With PBEsol+SOC, we obtain for Mn2GeCl6 in P-31m a max. atomic spin moment ms of 4.426 μ_B and a maximum absolute local orbital moment of 0.003 μ_B.